Calculated properties

[r2SCAN] monoclinic intermetallic MnFe₆Ga₃ (P2₁/m), (100) face: surface energy = 1.82 J/m²
[r²SCAN+U] orthorhombic strontium copper oxide Sr₃Cu₂O₅ (Immm): largest atomic moment = 0.54 μB, magnetisation = 0.00 T, lead of parallel spins over the best other order = -143 meV per magnetic atom
[r2SCAN] orthorhombic lanthanum bismuth aluminum oxide LaBiAl₂O₆ (Imm2): bulk modulus = 166 GPa
[r²SCAN with independent particles and HSE06's gap, at long wavelengths] rhombohedral CdGa₉Sb₉Se (R3m): long-wave birefringence by independent particles = 0.021, long-wave refractive index by independent particles = 3.54
[PBEsol, with HSE06's band energies] trigonal calcium iridium phosphide CaIr₂P₂ (P3₂21): size of the Seebeck coefficient with 10¹⁸ electrons per cm³, by that model = 510 μV/K, electrons' density-of-states mass on HSE06's bands = 1.91 mₑ, size of the Seebeck coefficient with 10¹⁸ holes per cm³, by that model = 530 μV/K, holes' density-of-states mass on HSE06's bands = 2.06 mₑ
[r2SCAN] tetragonal BeO₇Si₂Sr₂ (P4̄2₁m) (remark: without LO-TO splitting): highest zone-center phonon frequency = 994 cm⁻¹
[r2SCAN] orthorhombic cobalt gallium germanide Co₃Ga₂Ge (Cmmm): density = 9.20 g/cm³, energy above competing phases = 56 meV/atom, cohesive energy = 4.06 eV/atom, states at Fermi level = 0.34 per eV per atom
[r2SCAN] tetragonal intermetallic Sc₂GaSn₃ (I4₁/amd): formation energy = -0.48 eV per atom
[HSE06] BaCaSn (Pnma) (remark: with a line 91% as strong at 159 cm⁻¹): frequency of the strongest infrared line in HSE06 = 76 cm⁻¹
[QSGW with the vertex] Al2MoO6 (P42/mnm): band gap by QSGW with the vertex = 3.21 eV, least direct gap by QSGW with the vertex = 3.21 eV
[r2SCAN] Ba3Ga3As (Imm2): shear modulus = 21 GPa, Young's modulus = 52 GPa
[r2SCAN] orthorhombic La₂MnO₂Se₂ (Cmc2₁): bulk modulus = 73 GPa
[r2SCAN] BaSb2O(BO3)2 (Cmcm), (001) surface: ionization potential = 5.98 eV
[PBEsol, with independent particles] tetragonal manganese germanide Mn₈Ge (I4/mmm), gap: HSE06, wavelength: 365, period: 100, width: 30, height: 150: film's refractive index n at 365 nm = 2.41, film's extinction coefficient k at 365 nm = 4.04
[r²SCAN+rVV10] orthorhombic cobalt hafnium nitride CoHf₆N₄ (Cmcm): net magnetic moment = 0.00 μB per atom
[r2SCAN] Cs8NaAu6 (R-3): density = 5.60 g/cm³, energy above competing phases = 44 meV/atom, cohesive energy = 2.07 eV/atom, states at Fermi level = 0.47 per eV per atom
[r2SCAN] tetragonal palladium arsenide Pd₄As (P4̄2₁c): bulk modulus = 163 GPa
[r2SCAN] rhombohedral ordered Ga₀.₅Al₁.₅O₃ (R3̄): bulk modulus = 251 GPa
[r2SCAN] tetragonal silicon disulfide (P4₂/mnm): density = 2.87 g/cm³, energy above competing phases = 386 meV/atom, cohesive energy = 3.90 eV/atom [experimental value: SiS2 (Ibam): density 2020 kg/m³ (298 K), cohesive energy 4.21 eV per atom (heats of formation)]
[HSE06] hexagonal sodium niobium sulfide NaNbS₂ (P6₃/mmc): calculated least direct gap = 1.82 eV
[r²SCAN+rVV10] rocksalt scandium bismuthide: net magnetic moment = 0.00 μB per atom
[r2SCAN] orthorhombic intermetallic Fe₃Zn₅ (Cmmm): calculated band gap = 0.00 eV
[r²SCAN, from the Fermi surface] B2 RuAl (Pm-3m): mean plasma frequency = 8.03 eV
[r2SCAN] monoclinic Nb₂STe₂ (P2₁/m): net magnetic moment = 0.00 μB per atom